With r2SCAN+rVV10, we obtain for tetragonal Al₂Ga₇Ti₈Li₂Na in P4/nmm a total magnetic moment per atom of 0.00 Bohr magnetons per atom.

With DFT-r2SCAN, we obtain for orthorhombic Ga₃MgGeN₅ in Cmc2₁ a total magnetic moment per atom of 0.00 Bohr magnetons per atom.

Calculations on FeB-type lanthanum monosilicide with r2SCAN+rVV10 yield a total magnetic moment per atom of 0.00 Bohr magnetons per atom.

With DFT-r2SCAN, we obtain for orthorhombic ZnV₂O₆H₂ in Pnma (remark: the magnetic order is undecided) a total magnetic moment per atom of 0.00 Bohr magnetons per atom.

With r2SCAN+rVV10, we obtain for monoclinic AlZn₁₂Mg₃OF₃₁ in Cm a total magnetic moment per atom of 0.00 Bohr magnetons per atom.

With DFT-r2SCAN, we obtain for triclinic Mo₃Sb₂O₁₄ in P1̄ a total magnetic moment per atom of 0.00 Bohr magnetons per atom.

With r2SCANh, we obtain for triclinic Mg₁₁TlSe₄S₈ in P1 a total magnetic moment per atom of 0.00 Bohr magnetons per atom.

Calculations on orthorhombic TiSi₂As₂SeS in Pnma with DFT-r2SCAN yield a total magnetic moment per atom of 0.00 Bohr magnetons per atom.

Calculations on FeRh2Pd in P4/mmm with DFT-r2SCAN yield a total magnetic moment per atom of 1.13 Bohr magnetons per atom.

Calculations on monoclinic pentacopper silicide (Cu₅Si) in C2/m with DFT-r2SCAN yield a total magnetic moment per atom of 0.00 Bohr magnetons per atom.

With HSE06+D3, we obtain for trigonal lithium hexafluorobismuthate (LiBiF₆) in P3̄ a total magnetic moment per atom of 0.00 Bohr magnetons per atom.

Calculations on monoclinic V₂Pb₂Sr₇N₆ in C2/m with r2SCAN+rVV10 yield a total magnetic moment per atom of 0.00 Bohr magnetons per atom.

With DFT-r2SCAN, we obtain for orthorhombic PdBa₂O₂N in Immm (remark: the magnetic order is undecided) a total magnetic moment per atom of 0.17 Bohr magnetons per atom.

Calculations on orthorhombic Al₂Ca₂SrN₄ in Pnna with DFT-r2SCAN yield a total magnetic moment per atom of 0.00 Bohr magnetons per atom.

With r2SCAN+rVV10, we obtain for rhombohedral Sb₇Te in R3m a total magnetic moment per atom of 0.00 Bohr magnetons per atom.

With DFT-r2SCAN, we obtain for orthorhombic AlTi₃Si₂ in Pnma a total magnetic moment per atom of 0.00 Bohr magnetons per atom.

Calculations on rhombohedral ZnSrAsF in R3̄m with r2SCAN+rVV10 yield a total magnetic moment per atom of 0.00 Bohr magnetons per atom.

Calculations on tetragonal Al₃CuP₂Se₂ in P4̄m2 with r2SCAN+rVV10 yield a total magnetic moment per atom of 0.00 Bohr magnetons per atom.

Calculations on trigonal Au₂NbTi₂B₄ in P3̄ with DFT-r2SCAN yield a total magnetic moment per atom of 0.00 Bohr magnetons per atom.

Calculations on tetragonal CoHoC in P4₂/mmc with DFT-r2SCAN (remark: 4f moments left out) yield a total magnetic moment per atom of 0.00 Bohr magnetons per atom.

Calculations on hexagonal PbPd₅ in P6/mmm with DFT-r2SCAN yield a total magnetic moment per atom of 0.00 Bohr magnetons per atom.

With DFT-r2SCAN, we obtain for tetragonal Al₁₂Ni₁₈RbTe₂ in P4/mmm a total magnetic moment per atom of 0.00 Bohr magnetons per atom.

Calculations on orthorhombic AlBeZnAgTe₄ in P222 with r2SCAN+rVV10 yield a total magnetic moment per atom of 0.00 Bohr magnetons per atom.

Calculations on CaMgGeO4 in Pnma with DFT-r2SCAN yield a total magnetic moment per atom of 0.00 Bohr magnetons per atom.

Calculations on cubic Ca₂PCl in Fd3̄m with DFT-HSE06 yield a total magnetic moment per atom of 0.00 Bohr magnetons per atom.

With DFT-r2SCAN, we obtain for Mo2Ga3 in P4/m a total magnetic moment per atom of 0.00 Bohr magnetons per atom.

Calculations on trigonal lithium hexachlorohafnate (Li₂HfCl₆) in P3̄1m with HSE06+D3 yield a total magnetic moment per atom of 0.00 Bohr magnetons per atom.

With r2SCAN+rVV10, we obtain for hexagonal Cr₅ScTe₉ in P6₃22 a total magnetic moment per atom of 1.00 Bohr magnetons per atom.

With r2SCAN+U, we obtain for Sr6MgCo2WO14 in P4/n (remark: the magnetic order is undecided) a total magnetic moment per atom of 0.25 Bohr magnetons per atom.

With r2SCAN+U, we obtain for Ni5Rh2O8 in P-1 a total magnetic moment per atom of 0.00 Bohr magnetons per atom.

Calculations on RbSc22C17 in P-1 with DFT-r2SCAN yield a total magnetic moment per atom of 0.00 Bohr magnetons per atom.

Calculations on GeTe in Pca21 with r2SCAN+D4 yield a total magnetic moment per atom of 0.00 Bohr magnetons per atom.